{"formula": "SnGeS2Se2", "sg": "P2/m", "case": "2D sheet, 1 layer", "xc": "PBEsol+SOC", "remark": "doubtful: it includes the strain energy of another functional's geometry", "formation energy [eV per atom]": -0.26}
{"formula": "Ta2NbSi6", "sg": "C222", "xc": "PBE", "density of states within about 0.4 eV of the Fermi level [states/eV per atom]": 0.308}
{"formula": "ScGa3O6", "sg": "R3", "case": "neutral Ga vacancy (site 3 of 3), 40-atom cell", "xc": "PBE", "mean outward shift of the defect site's first shell of neighbours [Å]": 0.198, "largest shift of a host atom [Å]": 0.300}
{"formula": "ordered In0.5Ga0.5Se", "sg": "P-3m1", "case": "substitutional Zn impurity at the Ga site, under -1.2% of biaxial strain in the (0001) plane, 1 in 8", "xc": "B3LYP", "calculated gap between filled and empty levels [eV]": 0.000}
{"formula": "ZrTiP2Cl2", "case": "substitutional Ga impurity at the Ti site in a sheet, 1 in 6", "xc": "LDA", "remark": "doubtful", "ionization potential [eV]": 6.20}
{"formula": "Mo2ReS3Se3", "sg": "Cm", "case": "2D sheet, 1 layer", "xc": "vdW-DF2", "remark": "doubtful", "work function [eV]": 4.47}
{"formula": "Nb2W2Se7Te", "sg": "Cm", "xc": "PBE+D3(BJ)", "lattice constant a [Å]": 26.09, "lattice constant b [Å]": 3.382, "lattice constant c [Å]": 5.854, "density [g/cm³]": 8.141, "mean distance to the nearest neighbour [Å]": 2.563, "β of the conventional cell [°]": 102.9}
{"formula": "SrCo2Ge2", "sg": "I4/mmm", "case": "(101)-oriented surface, 7.5 Å film", "xc": "PBEsol", "work function [eV]": 3.95}
{"formula": "Ga2NP", "sg": "P3m1", "case": "(11-20) surface, 5.3 Å film", "xc": "PBEsol", "ionization potential [eV]": 5.42}
{"formula": "WCo3", "sg": "Pm-3m", "case": "(111) surface, 8.3 Å film", "xc": "SevenNet-0 (machine-learned potential)", "surface energy [J/m²]": 2.60}
{"formula": "GaAlO3", "sg": "R-3", "xc": "LDA", "remark": "doubtful: it includes the strain energy of another functional's geometry", "formation energy [eV per atom]": -2.85}
{"formula": "CaV2O6 (calcium metavanadate)", "sg": "C2/m", "case": "(010)-oriented surface, 7.3 Å film", "xc": "PBEsol", "electron affinity [eV]": 4.41}